| compound | symmetry | case | functional | result |
|---|---|---|---|---|
| Pb3SiSe | Imma, No. 74 | using the Ba3SiSe cell parameters | TM | computed band gap 0.00 eV |
| C10H6Se2 | P-1, No. 2 | +2% (001) biaxial strain | PBEsol+D3 | computed lowest direct bandgap 2.493 eV |